DFT results

r²SCAN predicts that MgZnSn2O6 in R3 has a calculated band gap of 2.65 eV. B3LYP gives BaCaTi$_2$O$_6$ in Amm2 (in the unit cell of BaSrTi$_2$O$_6$) a calculated band gap of 3.76 eV. GW (G₀W₀@PBE) gives Al$_2$SeS in P$\bar{6}$m2 (in the unit cell of Ga$_2$SeS) a calculated band gap of 1.99 eV. HSE06@PBE predicts that SiS2 in P21/c has a calculated band gap of 3.94 eV. In the lab, InN (P63mc) shows a band gap of 0.68 eV (300 K, direct). r²SCAN predicts that InN (remark: doubtful: so small a gap may close between the k-points) has a calculated band gap of 0.06 eV. rVV10 gives B$_3$N$_2$As in P6$_3$/mmc (in the unit cell of B$_3$N$_2$P) a calculated band gap of 0.22 eV. WC gives Ti$_4$Ta$_3$VC$_8$ in C2/m (+2.4% uniaxial deformation along [001]) a calculated band gap of 0.00 eV. PBEsol predicts that zinc-blende GeC has a calculated band gap of 1.53 eV. vdW-DF-C09 predicts that Nb$_3$N$_5$ in Cmcm (+3.6% uniaxial deformation along [100]) has a calculated band gap of 0.55 eV. PBEsol gives SnGe$_4$Si in Imm2 a calculated band gap of 0.00 eV. PBEsol gives Pb$_2$ZrSnO$_6$ in Pmm2 a calculated band gap of 2.14 eV. HSEsol predicts that Sr3HfTi2O9 in P4/mmm (+2% biaxial strain in the (001) plane) has a calculated band gap of 3.08 eV.